## aqueous cleavage of the Si-Si bond of Si(SiH3)(CH3)(OH)-SiH3 (a cluster model of silicon with carbon) by F⁻, with 3 extra explicit water molecules and 1 M etchant, via an associative route
r²SCAN-D4/SMD//B3LYP-D4 results
remark: this method missed its lab check
maximum Gibbs energy rise from the reactants or any minimum to a later transition state at 25 °C: 64.9 kJ/mol
decadic logarithm of the Eyring–Polanyi rate per bond in s⁻¹ at 25 °C with etchant at 1 mol dm⁻³: 1.4

## low-density amorphous structure of InGaZnO4 at 4.75 grams per cubic centimetre, O atom (bonded to 2 Ga and 1 Zn at 1.85 to 1.91 Å), undefected host, quenched structure no. 2
LAK on r²SCAN geometries results
remark: such values missed their lab check; a learned potential made the glass
C_Q(¹⁷O): 5.13 MHz

## one Zr atom on free-standing graphene with a divacancy whose 4 rim atoms are replaced by N, at the transition state for passing through
r²SCAN+rVV10 results
remark: the spin state depends on the k-mesh
Hirshfeld-partitioned spin magnetization on Zr: 0.80 Bohr magnetons
total spin moment of the cell: 0.99 Bohr magnetons

## Cu (copper) [Fm-3m], vacancy-mediated tungsten diffusion, substituting for Cu, as a complex with a vacant Cu site
PBEsol on r²SCAN geometries results
remark: not checked against measurements
3D migration barrier: 1.13 eV
highest saddle-point energy for solute jumps, relative to the most stable solute–vacancy pair: 1.13 eV
impurity–vacancy binding energy (positive if attractive): 0.06 eV